DFT results

When a (0001) film of Rh2Pd3 (about 11 Å thick ({111} on the underlying cubic axes)) is calculated with HISS, the density of states within about 0.2 eV of the Fermi level is 1.002 states/eV per atom. We ran optB88-vdW on Ag2Al7 (space group P-31m) (remark: doubtful) and found that its density of states within about 0.2 eV of the Fermi level is 0.309 states/eV per atom. We ran r2SCAN on a slab cut parallel to the (10-10) plane of RuCoCu (thickness ≈ 9 Å, Pd substituted for the outermost Cu) and found that its density of states within about 0.2 eV of the Fermi level is 0.828 states/eV per atom, its spin polarisation near the Fermi level is -17.79 % and its largest spin moment on one atom is 2.126 μB. We ran TM on SmTlTe2 (space group R-3m) and found that its density of states within about 0.2 eV of the Fermi level is 1.361 states/eV per atom, its mean Fermi velocity is 1.352 10⁵ m/s, its spin polarisation near the Fermi level is 83.23 % and its largest spin moment on one atom is 5.228 μB. We ran PBEsol on a (110)-oriented surface of Ti4Ru5Sn (space group P4/mmm) (thickness t = 6.5 Å) and found that its density of states within about 0.2 eV of the Fermi level is 0.782 states/eV per atom. We ran PBEsol on a (11-20)-oriented surface of Mn6CN2 (space group P-31m) (thickness t = 7.1 Å) and found that its density of states within about 0.2 eV of the Fermi level is 0.915 states/eV per atom, its spin polarisation near the Fermi level is 2.57 % and its largest spin moment on one atom is 2.728 μB. We ran r2SCAN on a (11-20)-oriented surface of La2Zr3Zn2 (space group R3m) (thickness t = 5.1 Å) and found that its density of states within about 0.2 eV of the Fermi level is 1.123 states/eV per atom. We ran HISS on Ni3In4 (space group C2/m) and found that its density of states within about 0.2 eV of the Fermi level is 0.355 states/eV per atom. When a (10-10)-oriented surface of MgY2Rh3 (space group P-3m1) (thickness t = 12.1 Å) is calculated with rev-vdW-DF2 (remark: doubtful), the density of states within about 0.2 eV of the Fermi level is 0.391 states/eV per atom. We ran HSE06 on a (001)-oriented surface of HfCoGe (space group Pnma) (thickness t = 14.2 Å) and found that its density of states within about 0.2 eV of the Fermi level is 0.510 states/eV per atom. When TiNb (space group P4/nmm) is calculated with r2SCAN, the density of states within about 0.2 eV of the Fermi level is 1.565 states/eV per atom and the mean Fermi velocity is 3.446 10⁵ m/s. When a (110)-oriented surface of VWSn (space group I4/mmm) (thickness t = 8.9 Å) is calculated with HISS, the density of states within about 0.2 eV of the Fermi level is 0.346 states/eV per atom, the spin polarisation near the Fermi level is -35.08 % and the largest spin moment on one atom is 2.128 μB.